DFT results

Formula  Symmetry  System  Functional  Remark  Result
wurtzite ZnO doped with Ti (2.08% of cation sites), charge-compensated by cation vacancies (2.08% of cation sites)  -  stress-free, one quasi-random Zn46TiO48 cell, uniform polarization reversal through the layered hexagonal structure  HSE06 on r2SCAN+rVV10 geometries  -  calculated band-gap energy (at the transition state) 2.56 eV
low-density a-InGaZnO$_{4}$ (ρ = 5.24 g/cm³)  -  O atom (bonded to 2 In, 1 Ga and 1 Zn; 3.71 Å from the defect) at interstitial H (charge +1; as a hydroxyl; nearest metals In at 2.6 Å, In at 2.6 Å, In at 2.9 Å, Ga at 3.1 Å and In at 3.1 Å)  DFT-r2SCAN  such values missed their lab check; a learned potential made the glass  C_Q (e²qQ/h) of ¹⁷O -1.94 MHz; EFG asymmetry parameter η 0.87
substitutional Ta atom in the topmost atomic layer of the stepped Ir(211) surface  -  -  rev-vdW-DF2  this method missed its lab check on pure metals  reaction energy ΔE for host + Ta(s) → Ta-substituted host + Ir(s) -1.71 eV; impurity segregation energy, E(this site) − E(same site type 4.6 Å deep) 0.29 eV
B2 AuCd  Pm-3m  -  DFT-PBEsol  not checked against measurements; the lattice has imaginary phonons at 295 K in one or more functionals  resistivity–mean free path product, constant-λ approximation 9.14 ×10⁻¹⁶ Ω m²
GaN(10-10) surface carrying 6.1 adsorbed fluorine atoms per nm², with no adsorbates beforehand  -  removal of one surface atom as GaF3(g), 0.99 nm² cell  HSE06//r2SCAN+rVV10  not checked against measurements; a rebuilt layer, which a real surface needn't reach; an upper bound  E$_{rem}$, lowest value among the sites found, any ligands sourced from the surface 3.27 eV
Zr_Hf at the 180° domain wall on (010) in polar orthorhombic HfO$_{2}$ (space group Pca2_1)  -  with the tetragonal pattern reversed and the polar layers in register, which is locally Pbca, at +1% biaxial strain across the polar axis, charge 0, defect at (0, 0, 0) of the non-polar parent's cell, one defect per 53 Å² of wall  PBEsol on r2SCAN+rVV10 geometries  not checked against measurements  E$_{b}$ to the domain wall (positive if attractive) 0.001 eV; absolute domain-to-domain energy difference of the defect 0.000 eV
α-cristobalite SiO2(101) with 4.9 single silanols per nm²  -  band of the bend of OH bonded to Hf and Zr (mixed with the Hf-O stretch of OH bonded to Hf and Zr; the lower in wavenumber of 2 such; one mode per cell) at the reacting site after the step Hf-O-H* + ZrCl4 → Hf-O-ZrCl3* + HCl (earlier: HfCl4 binds at O-H and loses Cl as HCl, then H2O replaces the grafted group's Cl with OH, releasing HCl (three times)), 1.6 nm² cell  rev-vdW-DF2  such values missed their lab check in r2SCAN+rVV10; the product may have lower forms  harmonic vibrational frequency 461 cm-1
W(110) (clean surface)  -  MoCl5 adsorbed on a full inhibitor layer of butyltrihydroxysilane (bound by Si(nBu)(OH)3 → SiC4H11O3* + ½ H2; 5.4 per nm²), less one molecule per cell,, 1.48 nm² cell  r2SCAN+rVV10  not checked against measurements; includes a rearrangement of the surface; the adsorbed precursor is ionized, so this holds only at about one per cell; the reference layer relaxed to a lower form  adsorption energy of the intact molecule, negative when bound -2.73 eV